Calculated properties

Compound & Space group & System & Theory & Theoretical Eg [eV] \\
\hline
(010) SeTi₃ surface & Cmcm, No. 63 & 14.1 Å thick film & HSE & 0.00 \\
Cu3AgSb4S8 & Pm & - & r2SCANh & 1.56 \\
(101̄0) IrPdRh surface & P3̄m1, No. 164 & 4.7 Å thick film & DFT-LDA & 0.00 \\
(110) AlIn₂Zr₃ surface & P4/mmm, No. 123 & 8.7 Å thick film & DFT-LDA & 0.00 \\
LaRh3In4 & Im-3m & - & HISS & 0.00 \\
AlCuPdZn & F4̄3m, No. 216 & - & rev-vdW-DF2 & 0.00 \\
PdGeSe3 & C2/m & - & HSE & 1.64 \\
(112̄0) CuNi₃ surface & R3̄m, No. 166 & 6.2 Å thick film & HSE & 0.00 \\